Calculated properties

crystal  symmetry  case  method  surface energy [J/m2]
Si3C (11-20)  P-6m2, #187  6.8 Å film  Tersoff (force field)  1.18
K2CdCl4  C2/m  (100) surface, 17.2 Å film  r²SCAN+D3(BJ)  0.31